Simulation summary

| crystal | space group | case | theory | remark | result |
|---|---|---|---|---|---|
| ordered In0.25Al0.75As | P-43m | Li dopant on an In site (Li_In), ordered alloy, chemical potentials referenced to the elemental phases | rev-vdW-DF2 with HSE06 band edges | not checked against measurements | formation energy ΔEf with the Fermi level at the center of the bandgap 0.29 eV; energetically most favorable charge state, Fermi level halfway between VBM and CBM -2 e |
| ordered Mg0.125Zn0.875Se | F-43m | Cu dopant on a Mg site (Cu_Mg), ordered alloy, chemical potentials referenced to the elemental phases | r2SCAN with HSE06 band edges + a polaron self-interaction correction | not checked against measurements | formation energy ΔEf with the Fermi level at the center of the bandgap 2.69 eV; energetically most favorable charge state, Fermi level halfway between VBM and CBM 0.00 e |
| rutile tin(IV) oxide | - | Si dopant on an O site (Si_O), chemical potentials referenced to the elemental phases | r2SCAN with HSE06 band edges | an unsure finite-size correction; not checked against measurements | formation energy ΔEf with the Fermi level at the center of the bandgap 0.10 eV |
| α-Ga2O3 | R-3c | Cd on Ga's site, with the pure elements as reservoirs | r2SCAN with HSE06 band edges | not checked against measurements | formation energy ΔEf with the Fermi level at the center of the bandgap 3.65 eV; energetically most favorable charge state, Fermi level halfway between VBM and CBM -1 e |